Simulation summary

BaAlPbH [P3m1]; r2SCAN+rVV10; electron effective mass in the ab plane: 0.089 m_e; effective electron mass in the c direction: 0.72 m_e
Sc<sub>5</sub>InSi<sub>2</sub> [I4/mcm]; r2SCAN (remark: metallic, and in good metals electrons carry most of the heat); bulk/shear modulus ratio: 1.47; longitudinal sound velocity: 6.21 km s⁻¹; shear-wave speed c<sub>s</sub>: 3.71 km s⁻¹; average sound velocity: 4.11 km s⁻¹; Debye temperature: 443 K; amorphous limit of the lattice thermal conductivity: 0.99 W m-1 K-1
AgNiO(AsO4) [P-1]; r2SCAN+U; density of states effective mass for electrons: 5.6 m_e; effective density of states in the conduction band at 300 K: 3.3e+20 per cm³; energy separation to the next conduction band of the same spin: 0.00 eV; effective mass of holes: 4.1 m_e; hole DOS mass m<sub>dh</sub>: 5.7 m_e; effective valence band density of states (300 K): 3.4e+20 per cm³
Rb2HfAs2S6 [P-3]; r2SCAN+rVV10; Bader partial charge averaged over Rb sites: 0.83 e; Bader partial charge averaged over Hf sites: 2.27 e; Bader partial charge averaged over As sites: 0.84 e; Bader partial charge averaged over S sites: -0.94 e